Simulation summary

| crystal | symmetry | case | theory | remark | workfunction [eV] | expt. |
|---|---|---|---|---|---|---|
| Ni6Cu3Sn2Sb(10-10) surface | #164 | 10.8 Å film | optPBE-vdW | - | 4.76 | - |
| Zr2WSi2 | P4/mbm | (100) surface, 6.7 Å film | r2SCAN+SOC | - | 3.87 | - |
| Au5Cu6Zn | Immm | (001) surface, 11.8 Å film | HSE06 | - | 4.62 | - |
| Ir4CuGa3(100) surface | #139 | 10.6 Å film | HSE06 | - | 5.03 | - |
| β-tungsten monoboride(100) surface | #63 | 7.9 Å film | HSE06 | - | 4.86 | - |
| Ba3Au4Cu2(010) surface | #12 | 6.9 Å film | optB88-vdW | - | 2.46 | - |
| Y3CoTe | P21/m | (010) surface, 7.8 Å film | PBEsol | - | 2.83 | - |
| AlB2-type HfB2 | P6/mmm | (10-11) surface, 19.2 Å film | PBEsol | - | 4.36 | HfB2 (P6/mmm): work function 3.83 eV |
| Hf3RuZn2(110) surface | #123 | 4.6 Å film | r2SCAN+SOC | - | 4.21 | - |
| HfZr2C3 | - | slab model of the (10-10) surface, about 11 Å thick ({211} on the underlying cubic axes), with B for the outermost C | PBEsol | - | 3.92 | - |
| TaMo | - | slab model of the (001) surface, about 11 Å thick ({110} on the underlying cubic axes), with Ti for the outermost Ta | HLE17 | - | 4.67 | - |
| PtNi2Si3(11-20) surface | #160 | 5.6 Å film | HSE12 | doubtful: the cells may differ in a second way, such as a distortion that only some of them made, so their differences needn't come from the stated change | 4.93 | - |
| Ni8Ga2Sb(001) surface | #12 | 5.5 Å film | r2SCAN | - | 4.63 | - |
| SrSn2Ge2(11-20) surface | #164 | 9.6 Å film | r2SCAN | - | 3.84 | - |
| FePt2Ni2 | R3m | (11-20) surface, 9.3 Å film | r2SCAN+rVV10 | - | 4.71 | - |
| BaRhIn2 | - | slab model of the (001) surface, about 8 Å thick, with Al for the outermost In | LDA | - | 3.80 | - |